{"compound": "beta-silicon nitride", "system": "nearest-neighbor Hf_{Si}–P_{Si} pair, charge 0, spin 1/2, about C1 symmetry, nucleus: Si with 4 N at 1.68 to 1.76 Å, 2.93 Å from the atom with the most spin", "method": "HSE06", "remark": "this charge is never the stable one; the isotropic part lacks core polarization", "isotropic hyperfine constant a(²⁹Si) [MHz]": -0.03, "silicon-29 dipolar hyperfine coupling constant (A∥ − A_iso)/2 [MHz]": -3.45}
{"compound": "monoclinic HfO2", "space_group": "P21/c", "system": "Ba on Hf's site next to interstitial F, charge -1, on the O site with 3 Hf at 2.04 to 2.14 Å", "method": "r²SCAN", "remark": "such values missed their lab check", "O 1s E_B(defective) − E_B(pristine) in the initial-state picture for an atom 1.6 Å from the defect centre [eV]": 1.78, "mean O 1s BE shift vs. defect-free bulk in the initial-state approximation (2 atoms 2.8 Å from the defect centre, lower-valued of 2 groups at this distance) [eV]": -0.58, "initial-state ΔE_B(O 1s) w.r.t. perfect crystal (one atom at r = 2.8 Å from defect center, higher-valued of 2 site types at this r) [eV]": 2.61, "O 1s E_B(defective) − E_B(pristine) in the initial-state picture for an atom 2.9 Å from the defect centre [eV]": -0.64, "O 1s E_B(defective) − E_B(pristine) in the initial-state picture for an atom 3.1 Å from the defect centre [eV]": -0.93, "O 1s E_B(defective) − E_B(pristine) in the initial-state picture for an atom 3.2 Å from the defect centre [eV]": -0.17}
{"compound": "trigonal Te", "space_group": "P3121", "system": "interstitial Na", "method": "HSE06 + a hydrogenic model with r2SCAN's band mass", "remark": "an unsure finite-size correction; a lower state may be missing; spin-orbit coupling matters here, and is left out; this method missed its lab check", "donor level (+/0) above E_v [eV]": 0.61}
{"compound": "Hdmap adsorbed on Al-terminated Ni2Al3(10-11)", "system": "Hdmap: 1-dimethylamino-2-propanol", "method": "RPBE//rev-vdW-DF2", "remark": "the same calculation in rev-vdW-DF2 missed its lab check", "chemisorption or physisorption energy (negative if bound) [eV]": -0.14, "formation energy ΔE_f with respect to gaseous CH4, H2O, NH3 and H2 [eV]": 5.49}
{"compound": "MoBr4* → MoBr3* + Br* on tetragonal MoSi2(112), Si-terminated, 6.5 CH3 nm⁻² precoverage", "system": "1.24 nm² of surface per periodic cell", "method": "harmonic transition-state theory on RPBE//rev-vdW-DF2", "remark": "the surface itself rearranges; the layer rearranges into a higher form than its reference, and a lower one may exist; an adsorbed state may be short-lived; the layer has a lower arrangement that the search missed; may include a further rebuilding of the surface; may be too fast, as any rise to the separated fragments isn't counted; the reactant is unbound in this method, so this means little", "200 °C forward rate constant, log10(k/s⁻¹)": -23.4, "300 °C forward rate constant, log10(k/s⁻¹)": -17.6, "400 °C forward rate constant, log10(k/s⁻¹)": -13.5}
{"compound": "amorphous In-Zn-O with In:Zn = 1:2", "system": "O atom (bonded to 2 In and 2 Zn; 2.77 Å from the defect) at interstitial H (charge -1; as a hydroxyl; nearest metals Zn at 2.5 Å, Zn at 2.5 Å, In at 2.7 Å, In at 2.9 Å and Zn at 3.0 Å)", "method": "LAK on r2SCAN geometries", "remark": "such values missed their lab check; a learned potential made the glass; it may ionize in a larger cell; metals trap two of the electrons, and in HSE06 such forms are almost never as stable as charge +1; includes a lasting rearrangement of the glass", "C_Q(¹⁷O) [MHz]": -1.84}
{"compound": "Si0.5Ge0.5(100)-(2×1):H with one H per dimer atom", "system": "C atom (in CH3Zn; bonded to 3 H and Zn) of reacted ZnMe2 (split into CH3Zn (on Ge) and CH3 (on Si)), θ = 0.82 nm⁻²", "method": "r2SCAN on r2SCAN+rVV10 geometries", "remark": "one random arrangement of the alloy; other products may be lower", "initial-state Bader charge of C (no core hole) [e]": -0.36}
{"compound": "outward diffusion of F at the Mo(111) surface", "system": "1.9 F atoms/nm², from its most stable site 2.15 to 4.3 Å deep to that up to 2.15 Å deep", "method": "r2SCAN+rVV10 on rescaled rev-vdW-DF2 geometries", "remark": "not checked against measurements", "E_a (overall, without ZPE) [eV]": 0.38}
{"compound": "rhombohedral bismuth telluride", "space_group": "R-3m", "system": "Be_{Bi} defect, μ_i = μ_i(pure element) for every species", "method": "rev-vdW-DF2 with HSE06 band edges", "remark": "not checked against measurements", "defect formation energy with E_F halfway between the VBM and CBM [eV]": 0.74, "most stable charge state with the Fermi level at midgap [e]": -1}
{"compound": "non-crystalline In–Ga–Zn oxide with [In]:[Ga]:[Zn] = 2:1:2", "system": "In atom (bonded to 5 O; to 6 O without the defect; 2.62 Å from the defect) at an O vacancy (charge 0; the missing O was bonded to 3 In and 1 Zn; nearest metals In at 1.7 Å, Zn at 1.8 Å, In at 2.1 Å, In at 2.6 Å and Zn at 3.5 Å)", "method": "HSE06 on r2SCAN geometries", "remark": "such values missed their lab check, which had only other elements; a learned potential made the glass", "¹¹⁵In C_Q [MHz]": 181}
{"compound": "indium gallium zinc oxide", "space_group": "R3m", "system": "Sn_{Zn} defect, ordered approximant, net defect charge +2 e, 1×10²⁶ defects/m³, e-ph scattering omitted", "method": "PBEsol (partly with r2SCAN force constants) + T-matrix and Boltzmann transport", "remark": "the same calculation in r2SCAN missed its lab check on dopants that give free carriers; the real, disordered material conducts heat much less well", "avg. phonon-defect scattering rate (ΔM only, f = 1.5 THz) [ns⁻¹]": 0.58}
{"compound": "non-crystalline In–Ga–Zn oxide with [In]:[Ga]:[Zn] = 2:3:1", "system": "In atom (bonded to 5 O at 2.07 to 2.23 Å) (the higher in coupling of 2 such), undefected host, quenched structure no. 4", "method": "LAK on r2SCAN geometries", "remark": "such values missed their lab check, which had only other elements; a learned potential made the glass", "¹¹⁵In C_Q [MHz]": 322}
{"compound": "transition state of the gas-phase ligand metathesis of MoO2F2 with SiCl4 yielding MoO2ClF and SiCl3F", "system": "singlet-state reaction", "method": "ωB97X-D3(BJ)", "distance between the Mo and F atoms of the bond being broken [Å]": 2.16, "Mayer bond order of the breaking Mo–F bond": 0.27, "distance between the Si and Cl atoms of the bond being broken [Å]": 2.33, "Mayer bond order of the breaking Si–Cl bond": 0.63, "r(Mo–Cl) for the bond being formed [Å]": 2.43, "Mayer bond order of the incipient Mo···Cl bond": 0.65}
{"compound": "Ga2O3 in the amorphous phase", "system": "O atom (bonded to 3 Ga at 1.88 to 1.93 Å), undefected host, quenched structure no. 5", "method": "r2SCAN with semicore states", "remark": "such values missed their lab check; a learned potential made the glass", "C_Q(¹⁷O) [MHz]": 5.03}
{"compound": "Zr", "space_group": "P63/mmc", "system": "Mg on Zr's site", "method": "PBEsol on r2SCAN geometries", "remark": "not checked against measurements", "solution energy of Mg relative to bulk Mg [eV]": 0.12}
{"compound": "Zn–S bond cleavage in Zn(OH)(H2O)2-SH (a cluster model of ZnS) by HCl in aqueous solution", "system": "extra explicit H2O: 3, etchant: 1 M and pre-associated, path: alternative to the lowest found, first step: metal binds the incoming group", "method": "ωB97M-V/C-PCM//B3LYP-D4", "remark": "this method missed its lab check; the metal has fewer neighbors than in many solids, so may react far more easily than its film; the metal may hold too few waters; ωB97M-V's barriers on metals are below measured ones", "activation free energy at 25 °C (largest rise from the reactants or any earlier minimum) [kJ mol⁻¹]": 73.7}